Simulation summary

Crystal & Case & Method & Remark & Result \\
\hline
Cu(hfac)(cod) adsorbed on Al/Cu-terminated η2-CuAl(001) (axes b < c < a) & cod: 1,5-cyclooctadiene, hfac: hexafluoroacetylacetonate & rev-vdW-DF2 & an adsorbed state has a lower form, perhaps behind a barrier; some starts fell apart, so it may be short-lived & shortest Cu–Al bond length between adsorbate and surface 2.99 Å; shortest O–Al bond length between adsorbate and surface 1.84 Å; shortest C–Al bond length between adsorbate and surface 2.18 Å; longest Cu–C bond in the adsorbed species 2.04 Å; length of the longest C-C bond within the adsorbed species 1.54 Å; longest Cu–O bond in the adsorbed species 2.05 Å \\
Cu(vtms) adsorbed on Al/Cu-terminated θ-CuAl2(101) & vtms: vinyltrimethylsilane, SiC5H12 & rev-vdW-DF2 & - & shortest Cu–Al bond length between adsorbate and surface 2.47 Å; shortest adsorbate-surface Cu-Cu bond length 2.54 Å; shortest C–Al bond length between adsorbate and surface 2.06 Å; shortest C–Cu bond length between adsorbate and surface 2.27 Å; d(Cu–C) in the adsorbate 2.07 Å; adsorbate C–C bond length 1.57 Å \\